[HSE06] Y2LuAlO6 (space group No. 148): theoretical direct gap E_g,dir = 5.848 eV
[r2SCAN] KRhSe2 (space group No. 160): average volume per atom = 23.0 Å3/atom
[SevenNet-0 (machine-learned potential)] Y3CoAl3Si2 (space group No. 189): average volume per atom = 19.1 Å3/atom
[rev-vdW-DF2] BaCuGe3 (space group No. 107), in the BaAuGe3 lattice: near-Fermi-level density of states (DOS, window half-width ≈ 0.2 eV) = 0.319 states/eV per atom
[EV93] ordered BeHgS0.5Te1.5 (space group No. 25): hole eff. mass (directional harmonic avg.) = 0.212 m0
[PBEsol] ordered Cd0.25Zn0.75Se (space group No. 25): average volume per atom = 23.7 Å3/atom
[r2SCAN+rVV10] LaYTa2O8 (space group No. 3): ΔH_f = -3.58 eV per atom
[HSE06] KClF6 (space group No. 148), +2.25% strain along the [11-20] axis, no transverse cell relaxation: theoretical direct gap E_g,dir = 4.442 eV